Calculated properties

Compound & Symmetry & Theory & Remark & Mixing energy relative to Rb$_2$KTeH and Rb$_2$AgTeH in the P4/mmm structure [meV per atom] \\
\hline
Rb$_4$KAgTe$_2$H$_2$ & I4/mmm & PET-MAD-S 1.6 (machine-learned potential) & doubtful: the cell and its end members may not have kept one structure & -46.65 \\